formula  symmetry  case  method  result
Co3PtN  Pm-3m  -1% biaxial strain in the (001) plane  SevenNet-0 (machine-learned potential)  E_strained − E_unstrained 2.751 meV atom⁻¹; average in-plane stress (σxx + σyy)/2 (tensile > 0) -4.308 GPa
GaAl2BN4  I-42m  -3% biaxial strain in the (001) plane, other dimensions held  vdW-DF2  E_strained − E_unstrained 27.97 meV atom⁻¹; average in-plane stress (σxx + σyy)/2 (tensile > 0) -15.85 GPa
RbLiSnCl₆  P312, trigonal  biaxially strained by -1.6% in the (0001) plane  PET-OMat-S+D3(BJ) (machine-learned potential)  E_strained − E_unstrained 1.461 meV atom⁻¹; average in-plane stress (σxx + σyy)/2 (tensile > 0) -0.482 GPa
YInO3  Pnma  -1.5% biaxial strain in the (001) plane  r2SCAN  E_strained − E_unstrained 5.160 meV atom⁻¹; average in-plane stress (σxx + σyy)/2 (tensile > 0) -4.336 GPa
CaF2  Fm-3m  -0.75% uniaxial strain along [111]  LDA  E_strained − E_unstrained 0.237 meV atom⁻¹; uniaxial stress (+ tensile, − compressive) -0.794 GPa
4H-zinc sulphide  -  +1.2% uniaxial strain parallel to [112̄0]  vdW-DF3-opt2  E_strained − E_unstrained 0.577 meV atom⁻¹; uniaxial stress (+ tensile, − compressive) 1.058 GPa
strontium stannate  Imma, orthorhombic  under +0.75% shear between [010] and [100]  PBEsol  E_strained − E_unstrained 0.116 meV atom⁻¹; σ_shear 0.382 GPa
Be₂Zn₃S₄Se  I4̄m2, tetragonal  under +3.6% shear between [100] and [001]  PBEsol  E_strained − E_unstrained 3.970 meV atom⁻¹; σ_shear 2.002 GPa
3R-tungsten disulphide  R3m, rhombohedral  -1.2% uniaxial strain parallel to [11̄00]  PET-OMAD-S+D3(BJ) (machine-learned potential)  E_strained − E_unstrained 2.024 meV atom⁻¹; uniaxial stress (+ tensile, − compressive) -3.170 GPa
CsH₂N  Cm, monoclinic  biaxially strained by -1% in the (100) plane  PBEsol  E_strained − E_unstrained 0.216 meV atom⁻¹; average in-plane stress (σxx + σyy)/2 (tensile > 0) -0.193 GPa
Mg4ZnS3Se2  R3m  +1% biaxial strain in the (0001) plane, other dimensions held  PBEsol  E_strained − E_unstrained 1.876 meV atom⁻¹; average in-plane stress (σxx + σyy)/2 (tensile > 0) 1.269 GPa
InGa₆P₇  R3m, rhombohedral  biaxially strained by -1% in the (0001) plane  r2SCAN  E_strained − E_unstrained 2.576 meV atom⁻¹; average in-plane stress (σxx + σyy)/2 (tensile > 0) -1.996 GPa
Fe₂CrCSn  P4/mmm, tetragonal  +1.5% uniaxial strain parallel to [001]  PET-OMat-S (machine-learned potential)  E_strained − E_unstrained 2.208 meV atom⁻¹; uniaxial stress (+ tensile, − compressive) 3.936 GPa
wurtzite ZnO  P63mc  -0.5% uniaxial strain along [1-100]  PBEsol  E_strained − E_unstrained 0.105 meV atom⁻¹; uniaxial stress (+ tensile, − compressive) -0.568 GPa
zinc germanium nitride  I4̄2d, tetragonal  biaxially strained by -1% in the (001) plane  LDA  E_strained − E_unstrained 1.708 meV atom⁻¹; average in-plane stress (σxx + σyy)/2 (tensile > 0) -2.477 GPa
Sr₂CuInO₃S  P4/nmm, tetragonal  biaxially strained by +0.8% in the (001) plane  r²SCAN+D3(BJ)-ATM  E_strained − E_unstrained 1.208 meV atom⁻¹; average in-plane stress (σxx + σyy)/2 (tensile > 0) 1.494 GPa
TaNbCo2Si2  P-4m2  -0.75% biaxial strain in the (001) plane  WC  E_strained − E_unstrained 2.089 meV atom⁻¹; average in-plane stress (σxx + σyy)/2 (tensile > 0) -3.067 GPa
stannite Cu2CdSiTe4  I-42m  +3% biaxial strain in the (110) plane  r2SCAN  E_strained − E_unstrained 15.05 meV atom⁻¹; average in-plane stress (σxx + σyy)/2 (tensile > 0) 2.787 GPa
Ba4CaTe5  I4/mmm  +2.4% biaxial strain in the (110) plane, other dimensions held  PET-OMat-S (machine-learned potential)  E_strained − E_unstrained 10.70 meV atom⁻¹; average in-plane stress (σxx + σyy)/2 (tensile > 0) 1.568 GPa
B₃N₂P  Imm2, orthorhombic  biaxially strained by +1.2% in the (100) plane  GFN1-xTB (tight binding)  E_strained − E_unstrained 4.836 meV atom⁻¹; average in-plane stress (σxx + σyy)/2 (tensile > 0) 8.141 GPa
MgCdZnS3  R3m  +1% uniaxial strain along [11-20]  SevenNet-0 (machine-learned potential)  E_strained − E_unstrained 0.397 meV atom⁻¹; uniaxial stress (+ tensile, − compressive) 0.551 GPa
Mg5S3Se2  Cm  -2.4% biaxial strain in the (001) plane  r2SCAN  E_strained − E_unstrained 6.139 meV atom⁻¹; average in-plane stress (σxx + σyy)/2 (tensile > 0) -1.723 GPa
CaY₂SnO₆  R3, rhombohedral  biaxially strained by +4.5% in the (101̄0) plane, cell otherwise fixed  PBEsol  E_strained − E_unstrained 46.29 meV atom⁻¹; average in-plane stress (σxx + σyy)/2 (tensile > 0) 10.93 GPa
K₂Li₄BiSb  Pmm2, orthorhombic  -2.25% strain along [001], no Poisson relaxation  r2SCAN  E_strained − E_unstrained 0.966 meV atom⁻¹; uniaxial stress (+ tensile, − compressive) -0.492 GPa
wurtzite indium(III) antimonide  -  under +1.8% shear between [11̄00] and [0001]  PET-OMat-S (machine-learned potential)  E_strained − E_unstrained 0.635 meV atom⁻¹; σ_shear 0.295 GPa
Ba₃P₂O₂Se₆  P3̄m1, trigonal  biaxially strained by -1.5% in the (0001) plane  PET-OMat-S (machine-learned potential)  E_strained − E_unstrained 1.862 meV atom⁻¹; average in-plane stress (σxx + σyy)/2 (tensile > 0) -0.715 GPa
magnesium boron nitride  P4/mmm, tetragonal  under +1.2% shear between [110] and [001]  OFR2  E_strained − E_unstrained 0.098 meV atom⁻¹; σ_shear 0.217 GPa
GaAlB2Sb4  Pmm2  +2% biaxial strain in the (001) plane  PBEsol  E_strained − E_unstrained 6.334 meV atom⁻¹; average in-plane stress (σxx + σyy)/2 (tensile > 0) 2.236 GPa
titania(B)  C2/m, monoclinic  +1% strain along [010], no Poisson relaxation  Buckingham (force field)  E_strained − E_unstrained 1.286 meV atom⁻¹; uniaxial stress (+ tensile, − compressive) 3.385 GPa
ZrSiC₂  P3m1, trigonal  biaxially strained by +2.4% in the (0001) plane  r2SCAN  E_strained − E_unstrained 10.86 meV atom⁻¹; average in-plane stress (σxx + σyy)/2 (tensile > 0) 5.316 GPa
ZnMoN2  P63/mmc  +1.5% biaxial strain in the (10-10) plane, other dimensions held  r2SCAN  E_strained − E_unstrained 8.456 meV atom⁻¹; average in-plane stress (σxx + σyy)/2 (tensile > 0) 8.873 GPa
ordered Au₂AgZn₀.₅Cd₀.₅  I4/mmm, tetragonal  +3% strain along [110], no Poisson relaxation  PET-MAD-S 1.6 (machine-learned potential)  E_strained − E_unstrained 5.086 meV atom⁻¹; uniaxial stress (+ tensile, − compressive) 2.969 GPa